Computed values

When the (1 0 1) facet of C3H4KN3OS3 (#2) (NS3 termination above C3H3N, from the bulk band edges) is calculated with r2SCAN+rVV10, the electron affinity is 3.5 eV.
We ran HSE06 on the (1 1 0) facet of InAlN2 (#122) (N termination above InAl, from the bulk band edges) and found that its electron affinity is 3.7 eV.
When the (0 0 1) facet of MgAl2TeSe3 (#1) (a half-occupied layer of Al termination above 2 Se, from the bulk band edges) is calculated with r2SCAN+rVV10, the electron affinity is 3.5 eV.
We ran HSE06 on the (0 0 1) facet of CaSi2B2O8 (#2) (O termination above 2 O, from the bulk band edges) and found that its electron affinity is 1.0 eV.
When the (1 1 0) facet of BaGa2Si2O8 (#15) (O termination above Si, from the bulk band edges) is calculated with HSE06, the electron affinity is 2.6 eV.
We ran r²SCAN on the (10-11) surface of MgZnSnF6 (P312) (ending in F over F and Zn, from the bulk band edges) and found that its electron affinity is 2.8 eV.
We ran HSE06 on the (0 4 1) facet of Cs2LiVO4 (#36) (Cs termination above CsO, O and V, from the bulk band edges) and found that its electron affinity is -0.7 eV.
We ran HSE06 on the (0 1 0) facet of La2ScAlS6 (#14) (S termination above S and La, from the bulk band edges) and found that its electron affinity is 3.9 eV.